LuInSi2O7 [C2] | TPSSh (remark: doubtful: it includes the strain energy of another functional's geometry) | mixing energy relative to In2Si2O7 and Lu2Si2O7 in the C2/m structure: 4.847 meV/atom